Formula, System, Method, Remark, Mean bond length of O bound to 4 cations (at the surface) [Å], Mean Bader charge of O bound to 4 cations (at the surface) [e], Mean bond length of peroxide O bound to 1 cation (at the surface) [Å], Mean Bader charge of peroxide O bound to 1 cation (at the surface) [e], Mean bond length of peroxide O bound to 2 cations (at the surface) [Å], Mean Bader charge of peroxide O bound to 2 cations (at the surface) [e]
unsupported (100) nanosheet comprising 6 cationic layers of m-Hf0.5Zr0.5O2 (P21/c), "2 additional O incorporated as peroxide at each surface, cell area 27 Å², Hf and Zr on alternating atomic planes", r2SCAN+rVV10, not checked against measurements, 2.19, -1.35, 1.97, -0.59, 2.15, -0.65